At the LDA level, the (010) surface of Zn2HfO4 (Pbam) (t_film = 9.6 Å) shows an electron affinity (EA) of 3.52 eV.
According to HSE12, a 2D sheet of Hf2SnSe6 (P-31m) (2L) has an electron affinity (EA) of 5.48 eV.
At the LDA level, the (010) surface of Pb2HgS3 (C2/m) (t_film = 14.8 Å) shows an electron affinity (EA) of 4.64 eV.
At the PBEsol level, the (010) surface of Fe2P2O7 (P21/c) (t_film = 14.7 Å) shows an electron affinity (EA) of 4.38 eV.